Computed values

Q: What does r2SCAN with HSE06 band edges give for interstitial Ga (Ga_i) in alpha-gallium(III) phosphate (remark: further charges may be stable)?
A: The FWHM at 300 K of the luminescence from electron capture by a centre of charge +3 is 0.77 eV.

Task: estimate the r2SCAN with HSE06 band edges result for a Se vacancy (VSe) in lanthanum oxyselenide in P-3m1.
Answer: full width at half maximum of the emission band at 300 K for hole capture at charge +1 0.42 eV